Simulation summary

r²SCAN gives Ho3CuSnS7 in P6_3 a mean Bader charge (Ho) of 1.99 e, a mean Bader charge (Cu) of 0.38 e, a mean Bader charge (Sn) of 1.62 e and a mean Bader charge (S) of -1.14 e.

r2SCAN+rVV10 gives MgSb2 in Immm a mean Bader charge (Mg) of 1.53 e and a mean Bader charge (Sb) of -0.77 e.

r²SCAN predicts that La6Pd2Sn in Immm has a mean Bader charge (La) of 0.88 e, a mean Bader charge (Pd) of -1.67 e and a mean Bader charge (Sn) of -1.96 e.

r²SCAN gives Ti4Ni2C in Fd-3m a mean Bader charge (Ti) of 1.33 e, a mean Bader charge (Ni) of -1.59 e and a mean Bader charge (C) of -2.14 e.